Calculated properties

fluorinated (110) face of rutile-phase SnO2 carrying 9.3 fluorine atoms per square nanometer, reaction Sn(NH3)* + 4 F* → Sn vacancy + SnF4(NH3)(g) at a top Sn atom (originally bonded to 5 O and 1 F), cell area 1.29 nm² by RPBE//r²SCAN+rVV10 (remark: not checked against measurements; a state may be metastable; sensitive to the slab's thickness) => energy required for desorption of the etch product 1.97 eV
8-formula-unit perovskite BaTiO3 supercell with 2 K for Ba and 2 Nb for Ti, a single stress-free quasirandom cell with Cm symmetry, pseudocubic lattice constants a ≤ b ≤ c by PBEsol (remark: not checked against measurements) => a-axis lattice constant 3.981 Å, cell length b 3.981 Å, lattice parameter c 4.033 Å, cell volume divided by the number of formula units 63.93 Å^3, mean octahedron–anion–octahedron bond angle 172.9 deg, largest deviation of α, β or γ from 90° 0.1 deg
amorphous Ga-Zn oxide (Ga:Zn = 2:1), O atom (bonded to 2 Ga and 1 Zn; 3.44 Å from the defect) at an O vacancy (charge +2; the missing O was bonded to 2 Ga and 1 Zn; nearest metals Zn at 2.4 Å, Ga at 2.5 Å, Ga at 2.8 Å, Ga at 2.9 Å and Zn at 3.3 Å) by HSE06 on r²SCAN geometries (remark: such values missed their lab check; a learned potential made the glass) => C_Q (e²qQ/h) of ¹⁷O -4.11 MHz
Si–Ge bond oxidation in Si(GeH3)(OH)2-GeH3 (SiGe model cluster) by aqueous HO2⁻, stepwise oxidative pathway, 1 M etchant, 4 added explicit waters by ωB97M-V/C-PCM//B3LYP-D4 (remark: this method missed its lab check) => ΔGRC relative to isolated reactants (T = 25 °C) -23.0 kJ mol⁻¹, free energy of the Si–O bond-forming transition state TS1 relative to the isolated reactants at 25 °C 12.9 kJ mol⁻¹, Gibbs free energy change for forming the intermediate adduct from the separated reactants at 25 °C -25.4 kJ mol⁻¹, Gibbs free energy of TS2 (Ge–O bond formation, Si–Ge and O–O bond cleavage, H transfer) relative to the separated reactants at 25 °C 1.1 kJ mol⁻¹, Gibbs free energy of the product complex relative to the separated reactants at 25 °C -488.6 kJ mol⁻¹
gaseous Ga(AsH3), name: (arsine)gallium by binary-encounter-Bethe (BEB) theory on G0W0 levels//ωB97X-D3(BJ) (remark: not checked against measurements) => electron-impact total ionization cross section (TICS) at 50 eV 10.3 Å², electron-impact total ionization cross section (TICS) at 70 eV 10.1 Å², electron-impact total ionization cross section (TICS) at 100 eV 9.20 Å², electron-impact total ionization cross section (TICS) at 200 eV 6.87 Å², electron-impact total ionization cross section (TICS) at 500 eV 4.02 Å², electron-impact total ionization cross section (TICS) at 1000 eV 2.49 Å²
Pt(111) (clean surface), C atom (bonded to 3 H and Si; one of 3 alike) of intact adsorbed SiMe3(NMe2), surface coverage 0.94 nm⁻² by r²SCAN on r²SCAN+rVV10 geometries => initial-state Bader charge of C (no core hole) -0.80 e, final-state partial charge on C from Bader analysis, including the charge of the core hole -1.45 e, increase in the adsorbate's Bader electron population with the core hole (an overestimate of the charge transfer) 0.36, range of initial-state C 1s core-level shifts among like atoms (max − min) 0.20 eV
single interstitial Ru atom in a-TeO2, charge +2, Fermi level at the gap centre, ⟨lowest-energy site⟩ averaged over the simulation cells by r²SCAN+rVV10 on r²SCAN geometries (remark: not checked against measurements; a learned potential made the glass) => incorporation energy with respect to bulk Ru 1.37 eV, solution energy with a gas-phase Ru atom as reference -5.30 eV
o-Hf0.5Zr0.5O2(100) on a-SiO2, Si atom (bonded to 2 O at 1.65 to 1.74 Å, 1 Hf at 2.60 Å and 1 Zr at 2.76 Å; 1.0 Å from the defect's centre; 0.1 Å into the amorphous SiO2 from the interface) at an O vacancy (charge -2; 0.4 Å into the orthorhombic Hf0.5Zr0.5O2 from the interface) in a stack by r²SCAN ΔSCF on HSE06 geometries (remark: atoms' shifts narrowly missed their lab check; one small model of the interface; the alloy is an ordered stand-in; the frozen core made Si's shifts 12% too large in test molecules) => Si 2p BE shift (reference: mean peak position inside the amorphous SiO2, defect absent) -4.28 eV
gas-phase reaction NiCl2 + H2O2 → Ni(OOH)Cl + HCl by PBE0-D3(BJ)//ωB97X-D3(BJ) (remark: the same calculation in ωB97M-V missed its lab check on transition metals' reaction enthalpies) => ΔrH(298 K) 43.7 kJ mol⁻¹
gaseous ClO2F, name: fluorodioxochlorine by G0W0@ωB97X-D3(BJ)//ωB97X-D3(BJ) (remark: not checked against measurements) => binding energy of occupied level 9 counted down from the HOMO, degenerate levels counted once 20.5 eV, binding energy of occupied level 10 counted down from the HOMO, degenerate levels counted once 24.5 eV, binding energy of occupied level 11 counted down from the HOMO, degenerate levels counted once 34.1 eV, binding energy of occupied level 12 counted down from the HOMO, degenerate levels counted once 36.7 eV, binding energy of occupied level 13 counted down from the HOMO, degenerate levels counted once 39.5 eV
alpha-Al2O3 in R-3c, Ga-H pair (Ga(Al)–H(i)), charge 0, spin 1/2, about C3 symmetry, nucleus: O with 3 Al at 1.85 to 1.95 Å, 1 Ga at 1.93 Å and 1 H at 2.07 Å, 2.07 Å from the atom with the most spin, mean of 3 alike by HSE06 (remark: this charge is never the stable one) => integrated p spin density inside the atomic PAW sphere 0.052 electrons
peracetic acid oxidation of the Ge–Ge bond of the Ge model cluster Ge(OH)2F–GeH3 in water, 3 further explicit waters, etchant at 1 mol/L, a second alternative to the lowest path found, multistep oxidation by PBE0-D3(BJ)/SMD//B3LYP-D4 (remark: this method missed its lab check; ωB97M-V's barriers for Ge and SiGe are far above those from measured etch rates) => Gibbs energy of activation at 25 °C taken as the largest increase from the reactants or any preceding minimum 89.9 kJ mol⁻¹
amorphous In-Ga-Zn oxide (In:Ga:Zn = 4:1:1), In atom (neighbours O at 2.05, 2.15, 2.33, 2.40 and 2.52 Å; H at 1.77 Å; nearest metal Zn at 3.18 Å; 1.77 Å from the defect) at an O vacancy holding one H (charge -1; as H on metal; the missing O was bonded to 2 In, 1 Ga and 1 Zn; nearest metals Zn at 2.0 Å, In at 2.2 Å, In at 2.3 Å, Ga at 2.5 Å and Ga at 3.3 Å) by HSE06 ΔSCF on r²SCAN geometries (remark: not checked against measurements; a learned potential made the glass; it may ionize in a larger cell; metals trap two of the electrons, and in HSE06 such forms are almost never as stable as charge +1; without the cell's charged background, about 0.2 eV higher per unit of positive charge) => In 3d core-level binding energy shift relative to the In average in the defect-free film -0.27 eV
LiNbO3-type LiTaO3, C interstitial (C(i)) by DD-RSH-CAM (remark: a lower state may be missing; this method missed its lab check) => trap depth Ec − Et (+4/0) 1.71 eV
aniline adsorbed on β-Si3N4(0001) with 6.0 Si-H and 6.0 NH per nm², coverage 0.67 per nm², intact by r²SCAN+rVV10 (remark: not checked against measurements) => binding energy to the surface (negative if bound) -0.63 eV
benzotriazole adsorbed on bare monoclinic HfO2(-111), coverage 0.76 per nm², intact by r²SCAN+rVV10 (remark: at best metastable, as a reacted form is lower in r2SCAN+rVV10) => binding energy to the surface (negative if bound) -1.82 eV
amorphous InGaO_x (In/Ga = 1/5), Ga atom (bonded to 5 O; 2.77 Å from the defect) at an O vacancy with one H 4.1 Å away (charge +1; as H on metal; the missing O was bonded to 3 Ga; the metals nearest to the vacant site are Ga at 2.2 Å, Ga at 2.6 Å, Ga at 2.9 Å, Ga at 3.1 Å and Ga at 3.1 Å) by r²SCAN (remark: such values missed their lab check; a learned potential made the glass; the sign means little, as η is near 1) => ⁷¹Ga quadrupolar coupling constant C_Q -15.2 MHz, ηQ 0.96
entrance complex for the Si(OCH2)(OCH3)3 + OH abstraction channel of the gas-phase O + Si(OCH3)4 reaction, triplet state by ωB97X-D3(BJ) => molar entropy at 298 K and 1 bar referenced to the isolated reactants -92.9 J/(mol K), sum of Hirshfeld atomic charges Σq over the fragment from reactant 1 -0.02 e, spin density summed over the first reactant's atoms 0.05
W in Im-3m, free-standing 4.94 nm thick (110) film, 22 atomic layers, 300 K, current along [001] by r²SCAN (remark: not checked against measurements) => width-normalized ballistic conductance 58.3 G₀/nm, Sharvin conductance per unit cross section GSh/A 0.915 ×10¹⁵ S/m², conductance per unit cross section relative to bulk in the ballistic limit 1.05, bulk-normalized conductivity (CRTA, same τ as bulk) 0.968
gas-phase reaction MoO2(acac)2 + SiH(NH2)3 → MoH(O)(OSi(NH2)3)(acac)2, second reactant: a molecular model of a hydride on nitride; surface modeled: silicon nitride; acac: acetylacetonate by transition-state theory with Eckart tunneling on ωB97M-V//ωB97X-D3(BJ) (remark: not checked against measurements) => decadic logarithm of the reaction rate constant in cm³ per molecule per second at 100 °C in the high-pressure limit -28.6, decadic logarithm of the reaction rate constant in cm³ per molecule per second at 200 °C in the high-pressure limit -26.1, decadic logarithm of the reaction rate constant in cm³ per molecule per second at 300 °C in the high-pressure limit -24.5, decadic logarithm of the reaction rate constant in cm³ per molecule per second at 400 °C in the high-pressure limit -23.3
otherwise hydrogen-covered silicon (111) face, band of the bend of GeH bonded to three Si (2 modes per cell) at the reacting site before the step Cl* + H* → HCl(g) (at two neighbouring top atoms (Ge-Cl and Ge-H)), simulation cell of 1.2 nm² by rev-vdW-DF2 (remark: not checked against measurements) => IIR per cell (E ⊥ surface) 0.0 km/mol
Ti2N in P42/mnm, Re migration by the vacancy mechanism, on Ti's site, paired with a vacancy of Ti by PBEsol on r²SCAN geometries (remark: not checked against measurements; activation energies built on it missed their lab check) => migration energy for three-dimensional diffusion 3.69 eV, peak energy of the highest impurity–vacancy exchange step, measured from the most strongly bound impurity–vacancy pair 3.69 eV
SiH3CH3* → CH3* + SiH3* on tetragonal MoSi2(112) (Si-terminated) with 16.9 F/nm² preadsorbed, A = 1.24 nm² by rev-vdW-DF2 (remark: the layer has a lower arrangement that the search missed; the surface itself rearranges; the layer rearranges into a higher form than its reference, and a lower one may exist; may include a further rebuilding of the surface) => carbon-silicon distance in the activated complex (bond being broken) 2.40 Å, ν_imag of the transition state (magnitude, slab frozen) 240 cm⁻¹, q_ads(TS), net Bader charge 0.05 e, ZPE correction to Ea,fwd 0.00 eV
TiN in Fm-3m, one P atom captured by the Ti monovacancy, P coordinated by 3 N, vacancy formation energy included, P from PH3 releasing H2, removed Ti referenced to elemental Ti by PBEsol on rescaled r²SCAN geometries (remark: not checked against measurements) => heat of solution without zero-point correction 5.72 eV, solution energy including r2SCAN zero-point energy 5.55 eV
cubic InP in F-43m, In on the P site (In(P)), charge +3, spin 1/2, about Cs symmetry, nucleus: In with 3 In at 2.87 to 3.06 Å and 2 P at 3.00 to 3.30 Å, part of the defect and with the most spin by PBEsol on HSE06 geometries (remark: this charge is never the stable one; the isotropic part lacks core polarization) => isotropic hyperfine coupling constant a_iso for ¹¹⁵In -212 MHz, ¹¹⁵In dipolar hyperfine coupling T (A∥ = A_iso + 2T) 123 MHz
amorphous InGaZnO4 with a surface OH density of 6.9 nm⁻², band of the Ti-Cl stretch of Cl bonded to Ti (mixed with the Ti-O stretch of OH bonded to Ga and Ti; the higher in wavenumber of 2 such; one mode per cell) at the reacting site after the step O-H* + TiCl4 → O-TiCl3* + HCl, simulation cell of 1.2 nm² by PBEsol (remark: one small patch, and a learned potential made the glass; the product may have lower forms) => mean bond distance of the stretching bonds 2.221 Å
HfZrO4 in Pc, Al-Ta pair (Al(Zr)–Ta(Hf)), polar orthorhombic, layer-by-layer Hf/Zr ordering on (001), defect charge -2 by r²SCAN => Bader charge on a single O atom at 4.2 Å from the defect centre -1.29 e, Bader charge on a single Zr atom at 4.5 Å from the defect centre 2.66 e
zinc-blende BP in F-43m, interstitial Cr, neutral by PBEsol (partly with r²SCAN force constants) + T-matrix (remark: not checked against measurements; from a small supercell, whose images affect the defect strongly) => frequency of the lowest phonon-scattering resonance, sharp or broad, determined from scattering phase shifts 7.5 THz
AlClI* → AlCl* + I*, Al/Cu-terminated η2-CuAl(001), axes b < c < a by RPBE//rev-vdW-DF2 => ETS − EIS, with the adsorbed reactant as initial state 0.29 eV
lone Cr adatom on the bare (010) face of NiSi (space group No. 62 in the Pnma setting, b shortest) by transition-state theory on r²SCAN+rVV10 (remark: this method missed its lab check on barriers; the adatom is metastable, as it's lower once it enters or rearranges the surface; the thin slab distorts; the surface is metastable, as it has a lower form) => surface-diffusion hop rate per path, lowest-barrier direction, 25 °C 0.0074 s⁻¹, surface-diffusion hop rate per path, lowest-barrier direction, 100 °C 7.3 s⁻¹, surface-diffusion hop rate per path, lowest-barrier direction, 250 °C 19000 s⁻¹, surface-diffusion hop rate per path, lowest-barrier direction, 400 °C 1.5e+06 s⁻¹
surface reaction CH3CH2I(ads) → C2H5(ads) + I(ads) on Cp-covered Ru(0001) (1.9 Cp nm⁻²), A = 1.59 nm² by optB88-vdW//rev-vdW-DF2 (remark: the same calculation in rev-vdW-DF2 missed its lab check on clean surfaces' barriers; the clean surface's cell may differ in width; further bonds break past the saddle) => transition-state energy relative to that on the clean surface, both referenced to the gas phase 0.13 eV
amorphous-phase Ga2O3, O atom (neighbours Ga at 1.90 Å (which has 5 O), Ga at 1.90 Å (5 O), Ga at 1.95 Å (6 O)), pristine, quenched model 8, 1 eV broadening, energies calibrated against the measured ZnO peak by r²SCAN with half a core hole (remark: not checked against measurements; a learned potential made the glass) => absolute height of the 1st of 3 peaks in the oxygen K-edge absorption spectrum 1.21 Mb, X-ray absorption cross-section σ at the 2nd of 3 O K-edge peaks 1.02 Mb, O K-edge XANES intensity at the top of peak 3 of 3 (as a cross section) 0.72 Mb